First-principles data

Reacted HfCp(NMe2)3 (turned into C11H24HfN3 (with H from the slab, on Hf and O)) on hydroxylated monoclinic HfO2(001), with 7.6 bridging OH per nm² (coverage 0.95 per nm²) was studied in r2SCAN on r2SCAN+rVV10 geometries (remark: other products may be lower), where its change in vacuum level on adsorption (after minus before) equals -1.05 eV.
Reacted HCl (split into Cl (on Ga) and H (on O)) on hydroxylated β-Ga₂O₃(010) surface with 5.8 terminal and 5.8 bridging OH groups per nm² (coverage 0.73 per nm²) was studied in r2SCAN on r2SCAN+rVV10 geometries (remark: other products may be lower), where its change in vacuum level on adsorption (after minus before) equals 0.30 eV.